Relaxed structures from a DFT study of these cases:
- HfCl4 adsorbed on a full inhibitor layer of thiophene (bound by thiophene → C4H3S* + ½ H2; 4.7 per nm²) on bare Cu(111)
- the reaction HfCl4 → HfCl3* + Cl* at a full inhibitor layer of thiophene (bound by thiophene → C4H3S* + ½ H2; 4.7 per nm²) on bare Cu(111)
- HfCl4 adsorbed on a full inhibitor layer of thiophene (bound by thiophene → C4H3S* + ½ H2; 4.7 per nm²), less one molecule per cell, on bare Cu(111)
- the reaction HfCl4 → HfCl3* + Cl* at a full inhibitor layer of thiophene (bound by thiophene → C4H3S* + ½ H2; 4.7 per nm²), less one molecule per cell, on bare Cu(111)

They can include metastable forms and reference structures, such as a clean host or a free molecule. Learned potentials proposed many of the starting structures, and made any amorphous part.

A slab (C28Cl4Cu108H21HfS7), relaxed in r2SCAN+rVV10 with the first 54 atoms held:
169
Lattice="13.0813 0 0 -6.5407 11.3288 0 0 0 27.5" pbc="T T F"
Cu 2.907 0 6
Cu 7.267 0 6
Cu 11.628 0 6
Cu 0.727 1.259 6
Cu 5.087 1.259 6
Cu 9.448 1.259 6
Cu -1.454 2.518 6
Cu 2.907 2.518 6
Cu 7.267 2.518 6
Cu 0.727 3.776 6
Cu 5.087 3.776 6
Cu 9.448 3.776 6
Cu -1.454 5.035 6
Cu 2.907 5.035 6
Cu 7.267 5.035 6
Cu -3.634 6.294 6
Cu 0.727 6.294 6
Cu 5.087 6.294 6
Cu -1.454 7.553 6
Cu 2.907 7.553 6
Cu 7.267 7.553 6
Cu -3.634 8.811 6
Cu 0.727 8.811 6
Cu 5.087 8.811 6
Cu -5.814 10.07 6
Cu -1.453 10.07 6
Cu 2.907 10.07 6
Cu 1.454 0 8.055
Cu 5.814 0 8.055
Cu 10.174 0 8.055
Cu -0.727 1.259 8.055
Cu 3.634 1.259 8.055
Cu 7.994 1.259 8.055
Cu 1.454 2.518 8.055
Cu 5.814 2.518 8.055
Cu 10.174 2.518 8.055
Cu -0.727 3.776 8.055
Cu 3.634 3.776 8.055
Cu 7.994 3.776 8.055
Cu -2.907 5.035 8.055
Cu 1.454 5.035 8.055
Cu 5.814 5.035 8.055
Cu -0.727 6.294 8.055
Cu 3.634 6.294 8.055
Cu 7.994 6.294 8.055
Cu -2.907 7.553 8.055
Cu 1.454 7.553 8.055
Cu 5.814 7.553 8.055
Cu -5.087 8.811 8.055
Cu -0.727 8.811 8.055
Cu 3.634 8.811 8.055
Cu -2.907 10.07 8.055
Cu 1.454 10.07 8.055
Cu 5.814 10.07 8.055
Cu 2.167 1.234 10.09
Cu 6.526 1.245 10.087
Cu 10.889 1.284 10.123
Cu -0.014 2.485 10.112
Cu 4.358 2.494 10.066
Cu 8.719 2.48 10.131
Cu -2.177 3.77 10.087
Cu 2.174 3.774 10.057
Cu 6.519 3.754 10.089
Cu 4.391 5.031 10.142
Cu 8.716 5.02 10.068
Cu -0.012 5.051 10.132
Cu -2.172 6.27 10.126
Cu 2.173 6.291 10.076
Cu 6.538 6.294 10.074
Cu -0.016 7.528 10.112
Cu 4.34 7.523 10.142
Cu 8.697 7.564 10.122
Cu -2.192 8.792 10.083
Cu 2.198 8.804 10.12
Cu 6.538 8.809 10.106
Cu -0.025 10.045 10.077
Cu -4.354 10.054 10.147
Cu 4.34 10.056 10.095
Cu 2.179 11.314 10.074
Cu 6.544 11.32 10.096
Cu 4.333 -0.001 10.194
Cu 2.89 2.54 12.033
Cu 11.629 0.007 12.055
Cu 7.281 2.484 12.128
Cu 0.765 3.77 12.052
Cu 9.416 3.76 12.099
Cu 2.926 5.014 12.068
Cu 7.268 4.987 12.055
Cu 9.412 6.24 12.06
Cu 0.708 8.809 12.06
Cu 5.041 8.843 12.109
Cu 0.672 11.289 12.05
Cu 2.885 0.052 12.244
Cu 9.431 1.209 12.221
Cu 0.703 1.256 12.194
Cu 5.105 1.281 12.218
Cu -1.443 2.528 12.221
Cu 5.031 3.727 12.183
Cu -1.472 4.989 12.229
Cu 0.757 6.284 12.225
Cu 5.152 6.252 12.225
Cu -1.441 7.517 12.171
Cu 2.889 7.523 12.218
Cu 7.245 7.549 12.179
Cu -3.628 8.78 12.194
Cu -1.458 10.029 12.156
Cu 2.864 10.082 12.206
Cu 7.22 10.052 12.152
C 6.149 6.996 13.843
C -2.476 8.705 13.805
C 2.677 11.326 13.847
C 1.794 0.307 13.877
C 5.283 2.663 13.869
C -1.581 3.614 13.894
C 1.822 6.801 13.868
H 1.577 2.421 14.402
H 0.317 4.475 14.537
H 8.012 6.057 14.491
H 0.96 8.705 14.498
H -1.983 10.733 14.464
H 4.698 10.924 14.518
C 1.269 1.397 14.583
S 6.648 3.481 14.58
S -2.308 7.158 14.615
S -5.371 10.184 14.642
S 7.718 0.207 14.715
S 4.977 7.957 14.7
C -1.95 9.67 14.674
H 3.727 1.423 14.752
S 10.019 3.298 14.766
C -0.69 4.181 14.805
S 2.623 5.53 14.773
C 7.153 6.662 14.757
C 1.481 7.797 14.786
C 3.663 11.071 14.799
C 4.627 1.999 14.906
C 0.368 1.064 15.636
C -6.328 11.033 15.778
C -1.431 9.169 15.886
C -1.56 7.811 16.007
H -0.25 1.801 16.142
C -1.187 4.351 16.116
C 6.965 7.158 16.064
C 1.854 7.542 16.121
C 3.22 11.038 16.135
C 5.221 2.14 16.18
C 6.338 2.936 16.169
C 5.805 7.881 16.194
C 1.872 11.274 16.25
C 10.596 3.923 16.25
C 2.488 6.335 16.275
H 6.111 10.503 16.461
H -0.996 9.797 16.654
H -1.254 7.177 16.823
H -0.596 4.752 16.93
H 7.653 6.974 16.881
H 1.663 8.226 16.938
H 6.959 3.234 17.001
H 3.864 10.876 16.991
H 7.817 0.005 17.15
H 4.821 1.688 17.08
H 9.989 3.904 17.143
H 5.387 8.316 17.091
H 2.887 5.9 17.178
Cl 2.028 3.22 17.501
Cl -3.677 10.736 17.714
Hf 1.416 1.127 18.291
Cl 12.231 0.766 18.769
Cl 2.117 1.387 20.482

A slab (C28Cl4Cu108H21HfS7), relaxed in r2SCAN+rVV10 with the first 54 atoms held:
169
Lattice="13.0813 0 0 -6.5407 11.3288 0 0 0 27.5" pbc="T T F"
Cu 2.907 0 6
Cu 7.267 0 6
Cu 11.628 0 6
Cu 0.727 1.259 6
Cu 5.087 1.259 6
Cu 9.448 1.259 6
Cu -1.454 2.518 6
Cu 2.907 2.518 6
Cu 7.267 2.518 6
Cu 0.727 3.776 6
Cu 5.087 3.776 6
Cu 9.448 3.776 6
Cu -1.454 5.035 6
Cu 2.907 5.035 6
Cu 7.267 5.035 6
Cu -3.634 6.294 6
Cu 0.727 6.294 6
Cu 5.087 6.294 6
Cu -1.454 7.553 6
Cu 2.907 7.553 6
Cu 7.267 7.553 6
Cu -3.634 8.811 6
Cu 0.727 8.811 6
Cu 5.087 8.811 6
Cu -5.814 10.07 6
Cu -1.453 10.07 6
Cu 2.907 10.07 6
Cu 1.454 0 8.055
Cu 5.814 0 8.055
Cu 10.174 0 8.055
Cu -0.727 1.259 8.055
Cu 3.634 1.259 8.055
Cu 7.994 1.259 8.055
Cu 1.454 2.518 8.055
Cu 5.814 2.518 8.055
Cu 10.174 2.518 8.055
Cu -0.727 3.776 8.055
Cu 3.634 3.776 8.055
Cu 7.994 3.776 8.055
Cu -2.907 5.035 8.055
Cu 1.454 5.035 8.055
Cu 5.814 5.035 8.055
Cu -0.727 6.294 8.055
Cu 3.634 6.294 8.055
Cu 7.994 6.294 8.055
Cu -2.907 7.553 8.055
Cu 1.454 7.553 8.055
Cu 5.814 7.553 8.055
Cu -5.087 8.811 8.055
Cu -0.727 8.811 8.055
Cu 3.634 8.811 8.055
Cu -2.907 10.07 8.055
Cu 1.454 10.07 8.055
Cu 5.814 10.07 8.055
Cu 2.167 1.234 10.087
Cu 6.525 1.249 10.079
Cu 10.889 1.283 10.12
Cu -0.014 2.484 10.111
Cu 4.357 2.496 10.064
Cu 8.718 2.477 10.128
Cu -2.177 3.77 10.082
Cu 2.174 3.774 10.056
Cu 6.52 3.756 10.088
Cu -0.01 5.049 10.128
Cu 4.39 5.031 10.141
Cu 8.717 5.021 10.065
Cu -2.172 6.27 10.122
Cu 2.174 6.291 10.071
Cu 6.538 6.294 10.071
Cu -0.014 7.527 10.11
Cu 4.341 7.524 10.138
Cu 8.699 7.565 10.122
Cu -2.191 8.792 10.079
Cu 2.2 8.806 10.119
Cu 6.538 8.807 10.101
Cu -0.025 10.046 10.07
Cu -4.351 10.054 10.143
Cu 4.343 10.055 10.092
Cu 2.18 11.314 10.071
Cu 6.543 11.319 10.091
Cu 4.332 0.001 10.191
Cu 2.89 2.537 12.033
Cu 0.764 3.764 12.05
Cu 0.67 11.298 12.037
Cu 11.632 0.007 12.053
Cu 7.282 2.483 12.127
Cu 9.419 3.759 12.09
Cu 2.923 5.015 12.066
Cu 7.27 4.989 12.053
Cu 9.413 6.242 12.059
Cu 0.707 8.815 12.054
Cu 5.047 8.843 12.106
Cu -1.457 10.031 12.145
Cu 7.228 10.05 12.137
Cu 2.882 0.05 12.246
Cu 0.705 1.248 12.19
Cu 9.435 1.208 12.217
Cu 5.104 1.279 12.209
Cu -1.441 2.529 12.217
Cu 5.03 3.727 12.18
Cu -1.472 4.99 12.22
Cu 0.756 6.279 12.218
Cu 5.151 6.251 12.216
Cu -1.441 7.519 12.162
Cu 2.887 7.523 12.207
Cu 7.248 7.548 12.177
Cu -3.624 8.783 12.196
Cu 2.867 10.084 12.203
C 6.123 7.019 13.832
C -2.464 8.697 13.801
C 2.758 11.288 13.848
C 1.798 0.313 13.885
C 5.306 2.66 13.858
C -1.565 3.621 13.886
C 1.82 6.791 13.859
H 1.588 2.429 14.407
H 0.35 4.446 14.526
H 7.968 6.071 14.519
H 0.935 8.695 14.462
H -1.93 10.72 14.45
H 4.81 11.052 14.515
C 1.298 1.403 14.609
S 6.68 3.472 14.559
S -2.323 7.152 14.618
S 7.801 0.152 14.724
H 3.765 1.404 14.748
S 4.947 8.004 14.659
C -1.918 9.657 14.665
S -5.333 10.191 14.677
S 10.032 3.331 14.762
C -0.661 4.169 14.796
S 2.637 5.545 14.784
C 7.111 6.686 14.764
C 1.47 7.798 14.761
C 3.771 11.164 14.8
C 4.668 1.978 14.896
C 0.441 1.07 15.697
C -6.245 11.039 15.847
C -1.408 9.152 15.879
C -1.562 7.798 16.005
C 6.396 2.903 16.145
C -1.15 4.343 16.109
C 6.905 7.198 16.063
C 1.851 7.571 16.099
C 3.349 11.212 16.142
H -0.159 1.808 16.224
C 5.28 2.106 16.162
C 10.626 3.939 16.246
C 5.751 7.936 16.167
C 8.53 0.05 16.262
C 2.497 6.374 16.271
H -0.959 9.775 16.642
H 6.224 10.508 16.557
H -1.268 7.162 16.826
H -0.549 4.733 16.921
H 7.575 7.014 16.894
H 1.654 8.268 16.905
H 7.028 3.19 16.972
H 4.013 11.155 16.995
H 4.896 1.639 17.061
H 10.021 3.933 17.141
H 5.32 8.381 17.052
H 7.947 0.142 17.167
H 2.904 5.959 17.18
Cl 2.112 3.257 17.509
Cl -3.565 10.767 17.74
Hf 1.546 1.165 18.338
Cl 12.377 0.781 18.87
Cl 2.304 1.454 20.505

A slab (C28Cl4Cu108H21HfS7), relaxed in r2SCAN+rVV10 with the first 54 atoms held:
169
Lattice="13.0813 0 0 -6.5407 11.3288 0 0 0 27.5" pbc="T T F"
Cu 2.907 0 6
Cu 7.267 0 6
Cu 11.628 0 6
Cu 0.727 1.259 6
Cu 5.087 1.259 6
Cu 9.448 1.259 6
Cu -1.454 2.518 6
Cu 2.907 2.518 6
Cu 7.267 2.518 6
Cu 0.727 3.776 6
Cu 5.087 3.776 6
Cu 9.448 3.776 6
Cu -1.454 5.035 6
Cu 2.907 5.035 6
Cu 7.267 5.035 6
Cu -3.634 6.294 6
Cu 0.727 6.294 6
Cu 5.087 6.294 6
Cu -1.454 7.553 6
Cu 2.907 7.553 6
Cu 7.267 7.553 6
Cu -3.634 8.811 6
Cu 0.727 8.811 6
Cu 5.087 8.811 6
Cu -5.814 10.07 6
Cu -1.453 10.07 6
Cu 2.907 10.07 6
Cu 1.454 0 8.055
Cu 5.814 0 8.055
Cu 10.174 0 8.055
Cu -0.727 1.259 8.055
Cu 3.634 1.259 8.055
Cu 7.994 1.259 8.055
Cu 1.454 2.518 8.055
Cu 5.814 2.518 8.055
Cu 10.174 2.518 8.055
Cu -0.727 3.776 8.055
Cu 3.634 3.776 8.055
Cu 7.994 3.776 8.055
Cu -2.907 5.035 8.055
Cu 1.454 5.035 8.055
Cu 5.814 5.035 8.055
Cu -0.727 6.294 8.055
Cu 3.634 6.294 8.055
Cu 7.994 6.294 8.055
Cu -2.907 7.553 8.055
Cu 1.454 7.553 8.055
Cu 5.814 7.553 8.055
Cu -5.087 8.811 8.055
Cu -0.727 8.811 8.055
Cu 3.634 8.811 8.055
Cu -2.907 10.07 8.055
Cu 1.454 10.07 8.055
Cu 5.814 10.07 8.055
Cu 2.146 1.244 10.079
Cu 6.55 1.236 10.131
Cu 10.92 1.268 10.136
Cu -0.017 2.498 10.141
Cu 4.346 2.5 10.094
Cu 8.697 2.511 10.07
Cu 2.189 3.799 10.114
Cu 6.495 3.755 10.091
Cu 10.901 3.752 10.099
Cu -0.01 5.002 10.106
Cu 8.71 5.031 10.056
Cu -2.172 6.262 10.116
Cu 2.194 6.271 10.095
Cu 6.517 6.288 10.08
Cu 4.357 7.539 10.117
Cu -0.003 7.554 10.088
Cu 8.694 7.555 10.122
Cu -2.184 8.789 10.078
Cu 2.19 8.797 10.106
Cu 6.52 8.803 10.086
Cu -4.354 10.033 10.073
Cu -0.02 10.057 10.12
Cu -2.169 11.309 10.103
Cu 2.176 11.305 10.081
Cu 6.534 11.324 10.117
Cu 4.356 5.024 10.212
Cu 4.345 10.088 10.171
Cu 9.413 1.288 12.044
Cu 2.911 2.473 12.045
Cu 7.256 5.008 12.043
Cu -3.628 11.297 12.032
Cu 5.094 1.201 12.141
Cu 7.274 2.508 12.149
Cu 0.729 3.797 12.133
Cu 9.374 3.78 12.063
Cu 0.699 6.282 12.055
Cu 9.416 6.251 12.074
Cu -1.427 7.515 12.126
Cu 2.897 7.533 12.127
Cu 0.724 8.759 12.118
Cu -5.75 10.012 12.056
Cu 11.593 0.051 12.237
Cu 0.666 1.208 12.217
Cu 5.037 3.722 12.234
Cu -1.48 5.012 12.224
Cu 5.131 6.262 12.239
Cu 7.247 7.54 12.171
Cu -3.605 8.745 12.18
Cu 5.084 8.852 12.152
Cu -1.49 10.01 12.188
Cu 2.865 10.055 12.215
Cu 0.718 11.301 12.191
Cu 11.571 2.588 12.323
Cu 2.898 5.088 12.314
C 5.902 7.248 13.794
C 1.539 10.594 13.837
Cl 1.695 2.511 13.935
C 5.286 2.729 13.91
C 12.36 0.306 14.016
C -1.654 3.915 13.95
C -2.79 8.746 13.957
C 2.775 5.553 14.211
H 9.743 0.578 14.32
H 0.881 6.586 14.374
S -5.891 10.641 14.383
H 3.804 1.219 14.464
H 7.756 6.335 14.517
C 4.804 1.596 14.618
S 6.861 3.108 14.579
S 4.731 8.284 14.587
S 9.854 3.828 14.708
C 6.921 6.998 14.723
S -2.282 7.253 14.695
C 2.52 11.142 14.664
H 0.301 4.345 14.797
S 0.626 9.466 14.803
H -3.178 10.709 14.782
C 1.77 6.219 14.883
C -0.755 4.226 14.968
C -2.848 9.698 14.967
C 12.038 0.979 15.186
H 11.217 1.677 15.263
S 4.025 5.271 15.415
C 5.714 1.018 15.544
C 6.855 1.794 15.72
C 6.758 7.631 15.972
C 2.541 10.652 15.988
C -5.737 11.15 16.01
H 5.521 0.111 16.098
C 5.609 8.372 16.052
C 1.552 9.731 16.22
C -0.202 0.708 16.289
C 10.414 4.183 16.284
C -1.308 4.371 16.258
C 1.946 6.414 16.281
C -2.143 7.914 16.271
C -2.5 9.238 16.259
H 7.693 1.591 16.369
C 3.145 5.959 16.728
H -4.969 10.76 16.658
H 3.255 10.98 16.735
Hf 4.939 2.983 16.765
H 7.455 7.519 16.793
H 1.207 6.884 16.917
H 5.234 8.943 16.887
H 9.735 4.231 17.124
H -0.711 4.587 17.136
H -1.852 7.299 17.109
H 1.324 9.223 17.144
H -2.516 9.858 17.149
Cl 2.648 2.639 17.151
H -0.324 1.167 17.262
Cl 6.197 4.75 17.718
H 3.555 5.978 17.725
Cl 5.427 1.613 18.64

A slab (C28Cl4Cu108H21HfS7), relaxed in r2SCAN+rVV10 with the first 54 atoms held:
169
Lattice="13.0813 0 0 -6.5407 11.3288 0 0 0 27.5" pbc="T T F"
Cu 2.907 0 6
Cu 7.267 0 6
Cu 11.628 0 6
Cu 0.727 1.259 6
Cu 5.087 1.259 6
Cu 9.448 1.259 6
Cu -1.454 2.518 6
Cu 2.907 2.518 6
Cu 7.267 2.518 6
Cu 0.727 3.776 6
Cu 5.087 3.776 6
Cu 9.448 3.776 6
Cu -1.454 5.035 6
Cu 2.907 5.035 6
Cu 7.267 5.035 6
Cu -3.634 6.294 6
Cu 0.727 6.294 6
Cu 5.087 6.294 6
Cu -1.454 7.553 6
Cu 2.907 7.553 6
Cu 7.267 7.553 6
Cu -3.634 8.811 6
Cu 0.727 8.811 6
Cu 5.087 8.811 6
Cu -5.814 10.07 6
Cu -1.453 10.07 6
Cu 2.907 10.07 6
Cu 1.454 0 8.055
Cu 5.814 0 8.055
Cu 10.174 0 8.055
Cu -0.727 1.259 8.055
Cu 3.634 1.259 8.055
Cu 7.994 1.259 8.055
Cu 1.454 2.518 8.055
Cu 5.814 2.518 8.055
Cu 10.174 2.518 8.055
Cu -0.727 3.776 8.055
Cu 3.634 3.776 8.055
Cu 7.994 3.776 8.055
Cu -2.907 5.035 8.055
Cu 1.454 5.035 8.055
Cu 5.814 5.035 8.055
Cu -0.727 6.294 8.055
Cu 3.634 6.294 8.055
Cu 7.994 6.294 8.055
Cu -2.907 7.553 8.055
Cu 1.454 7.553 8.055
Cu 5.814 7.553 8.055
Cu -5.087 8.811 8.055
Cu -0.727 8.811 8.055
Cu 3.634 8.811 8.055
Cu -2.907 10.07 8.055
Cu 1.454 10.07 8.055
Cu 5.814 10.07 8.055
Cu 2.145 1.246 10.08
Cu 6.551 1.236 10.13
Cu 10.92 1.269 10.138
Cu -0.016 2.498 10.143
Cu 4.346 2.501 10.094
Cu 8.698 2.511 10.07
Cu 2.19 3.799 10.116
Cu 6.496 3.757 10.089
Cu 10.902 3.753 10.098
Cu -0.009 5.001 10.106
Cu 8.71 5.032 10.055
Cu -2.172 6.262 10.115
Cu 2.194 6.271 10.094
Cu 6.517 6.29 10.08
Cu 4.358 7.542 10.116
Cu -0.003 7.554 10.086
Cu 8.694 7.557 10.123
Cu -2.184 8.79 10.079
Cu 2.19 8.799 10.102
Cu 6.521 8.805 10.088
Cu -4.354 10.035 10.072
Cu -0.021 10.058 10.121
Cu -2.168 11.31 10.105
Cu 2.177 11.307 10.082
Cu 6.534 11.326 10.118
Cu 4.355 5.027 10.209
Cu 4.346 10.089 10.171
Cu 9.413 1.289 12.049
Cu 2.911 2.473 12.049
Cu 7.257 5.012 12.041
Cu -3.628 11.3 12.031
Cu 5.097 1.202 12.142
Cu 7.276 2.511 12.142
Cu 0.733 3.795 12.137
Cu 9.376 3.781 12.062
Cu 0.701 6.282 12.054
Cu 9.418 6.252 12.073
Cu -1.427 7.514 12.123
Cu 2.897 7.536 12.121
Cu 0.725 8.758 12.111
Cu -5.75 10.015 12.057
Cu 11.591 0.053 12.238
Cu 0.666 1.209 12.223
Cu 5.035 3.728 12.225
Cu -1.476 5.013 12.222
Cu 5.129 6.267 12.238
Cu 7.248 7.541 12.174
Cu -3.607 8.747 12.179
Cu 5.083 8.854 12.154
Cu -1.491 10.009 12.196
Cu 2.865 10.058 12.213
Cu 0.721 11.302 12.194
Cu 11.573 2.59 12.324
Cu 2.899 5.089 12.316
C 5.884 7.249 13.797
C 1.561 10.585 13.836
Cl 1.714 2.499 13.949
C 5.306 2.744 13.898
C 12.353 0.31 14.018
C -1.645 3.922 13.95
C -2.782 8.772 13.951
C 2.776 5.539 14.216
H 9.721 0.602 14.365
H 0.883 6.574 14.368
S -5.904 10.635 14.383
H 3.841 1.226 14.471
H 7.749 6.353 14.515
C 4.841 1.608 14.612
S 6.881 3.143 14.552
S 4.71 8.28 14.592
S 9.862 3.854 14.705
C 6.911 7.011 14.722
S -2.28 7.28 14.697
C 2.506 11.151 14.691
H 0.313 4.335 14.797
S 0.645 9.435 14.776
H -3.169 10.739 14.767
C 1.766 6.203 14.883
C -0.744 4.229 14.968
C -2.838 9.729 14.957
C 12.04 0.989 15.187
H 11.224 1.692 15.264
S 4.014 5.25 15.43
C 5.768 1.036 15.524
C 6.904 1.825 15.689
C 6.749 7.649 15.969
C 2.497 10.662 16.015
C -5.737 11.153 16.007
H 5.59 0.124 16.075
C 5.594 8.381 16.051
C 1.526 9.715 16.217
C -0.195 0.719 16.286
H 7.753 1.628 16.325
C 10.422 4.216 16.28
C -1.299 4.39 16.255
C 1.928 6.387 16.285
C -2.139 7.949 16.269
C -2.49 9.275 16.25
C 3.121 5.926 16.74
H -4.97 10.759 16.653
Hf 5.017 2.984 16.778
H 7.452 7.548 16.786
H 3.161 11.016 16.794
H 1.183 6.853 16.917
H 5.22 8.955 16.885
H 9.742 4.276 17.118
H -0.702 4.609 17.133
H -1.85 7.338 17.111
H 1.283 9.201 17.134
H -2.503 9.9 17.137
Cl 2.747 2.557 17.201
H -0.31 1.184 17.258
Cl 6.218 4.797 17.716
H 3.522 5.936 17.741
Cl 5.62 1.634 18.635

A slab (C28Cl4Cu108H21HfS7), relaxed in r2SCAN+rVV10 with the first 54 atoms held:
169
Lattice="13.0813 0 0 -6.5407 11.3288 0 0 0 27.5" pbc="T T F"
Cu 2.907 0 6
Cu 7.267 0 6
Cu 11.628 0 6
Cu 0.727 1.259 6
Cu 5.087 1.259 6
Cu 9.448 1.259 6
Cu -1.454 2.518 6
Cu 2.907 2.518 6
Cu 7.267 2.518 6
Cu 0.727 3.776 6
Cu 5.087 3.776 6
Cu 9.448 3.776 6
Cu -1.454 5.035 6
Cu 2.907 5.035 6
Cu 7.267 5.035 6
Cu -3.634 6.294 6
Cu 0.727 6.294 6
Cu 5.087 6.294 6
Cu -1.454 7.553 6
Cu 2.907 7.553 6
Cu 7.267 7.553 6
Cu -3.634 8.811 6
Cu 0.727 8.811 6
Cu 5.087 8.811 6
Cu -5.814 10.07 6
Cu -1.453 10.07 6
Cu 2.907 10.07 6
Cu 1.454 0 8.055
Cu 5.814 0 8.055
Cu 10.174 0 8.055
Cu -0.727 1.259 8.055
Cu 3.634 1.259 8.055
Cu 7.994 1.259 8.055
Cu 1.454 2.518 8.055
Cu 5.814 2.518 8.055
Cu 10.174 2.518 8.055
Cu -0.727 3.776 8.055
Cu 3.634 3.776 8.055
Cu 7.994 3.776 8.055
Cu -2.907 5.035 8.055
Cu 1.454 5.035 8.055
Cu 5.814 5.035 8.055
Cu -0.727 6.294 8.055
Cu 3.634 6.294 8.055
Cu 7.994 6.294 8.055
Cu -2.907 7.553 8.055
Cu 1.454 7.553 8.055
Cu 5.814 7.553 8.055
Cu -5.087 8.811 8.055
Cu -0.727 8.811 8.055
Cu 3.634 8.811 8.055
Cu -2.907 10.07 8.055
Cu 1.454 10.07 8.055
Cu 5.814 10.07 8.055
Cu 2.192 1.242 10.127
Cu 6.509 1.274 10.116
Cu 10.881 1.253 10.066
Cu 0.005 2.526 10.069
Cu 4.336 2.493 10.116
Cu 8.705 2.475 10.123
Cu -2.176 3.79 10.084
Cu 6.54 3.77 10.076
Cu 0.003 5.037 10.103
Cu 4.357 5.042 10.105
Cu 8.695 5.022 10.105
Cu -2.165 6.275 10.143
Cu 2.184 6.296 10.088
Cu 6.548 6.264 10.138
Cu -0.008 7.542 10.087
Cu 4.357 7.54 10.112
Cu 8.699 7.53 10.109
Cu -2.192 8.788 10.073
Cu 2.188 8.826 10.106
Cu 6.547 8.79 10.136
Cu -4.367 10.044 10.115
Cu 4.344 10.039 10.091
Cu -0.029 10.059 10.078
Cu 2.167 11.316 10.092
Cu 6.538 11.293 10.08
Cu 2.159 3.772 10.151
Cu -2.231 11.304 10.152
Cu 0.674 1.275 12.029
Cu 11.608 2.477 12.053
Cu 9.491 3.747 12.066
Cu 5.056 3.753 12.057
Cu 2.922 5.043 12.137
Cu 9.449 6.223 12.112
Cu 0.758 6.328 12.094
Cu 2.875 7.623 12.141
Cu -3.617 8.741 12.101
Cu 0.719 8.845 12.083
Cu 5.066 8.822 12.131
Cu -1.487 10.037 12.12
Cu 0.655 11.318 12.057
Cu 5.096 11.324 12.062
Cu 5.004 1.219 12.175
Cu 9.463 1.241 12.2
Cu 2.858 2.519 12.205
Cu 7.214 2.496 12.19
Cu 0.692 3.803 12.218
Cu -1.415 5.023 12.249
Cu 5.11 6.287 12.156
Cu 7.297 7.484 12.216
Cu -1.414 7.583 12.158
Cu 2.915 10.115 12.216
Cu 7.262 10.055 12.202
Cu 7.248 4.948 12.256
Cu -3.748 11.262 12.298
C 7.134 3.661 13.863
C -0.347 4.34 13.885
C 3.081 11.328 13.856
C 2.75 7.398 14.031
C -1.647 7.774 14.048
C 6.812 7.456 14.078
C -4.69 10.858 14.056
H 0.419 1.147 14.424
S 8.023 0.091 14.522
Cl 5.019 0.598 14.489
S 3.508 5.926 14.532
S 5.728 8.719 14.549
Cl 2.682 2.809 14.604
H 5.088 3.682 14.609
S -1.153 3.024 14.687
S 8.664 3.524 14.682
H 0.678 6.096 14.669
S -2.781 6.629 14.665
H 11.577 0.005 14.803
C 0.948 0.293 14.828
C 6.143 3.627 14.843
C 10.505 0.035 14.933
C 0.161 5.171 14.883
H -0.384 9.258 15.003
C -1.096 8.454 15.12
H 1.697 8.942 15.118
S -4.032 9.642 15.138
H 7.726 5.84 15.194
C 7.073 6.698 15.205
C 2.211 7.995 15.151
Hf 3.107 0.826 16.012
C 9.898 0.117 16.204
C 8.523 0.156 16.151
C 7.98 3.431 16.244
C 6.609 3.495 16.165
C -0.082 4.742 16.201
C 3.063 6.083 16.186
C 5.611 8.223 16.187
C -5.749 11.235 16.181
C -0.797 3.571 16.263
C -2.534 7.054 16.306
C 6.417 7.131 16.38
C 2.386 7.261 16.353
C -1.579 8.038 16.385
C -4.919 10.178 16.521
H 0.143 0.416 16.88
H 3.323 5.332 16.916
H 4.979 8.741 16.891
H 7.805 0.23 16.955
H 5.959 3.441 17.031
H 10.451 0.149 17.137
H -1.115 3.027 17.14
H 8.599 3.315 17.121
H 0.256 5.28 17.076
H -3.051 6.547 17.107
H 6.523 6.637 17.339
H 2.02 7.599 17.316
H -1.243 8.463 17.321
H -4.811 9.69 17.478
Cl -1.896 11.253 17.619
Cl 2.338 2.271 17.752
